[HSE06 hybrid DFT] Sc4Fe2O (I4/mmm, #139): calculated band gap = 0.00 eV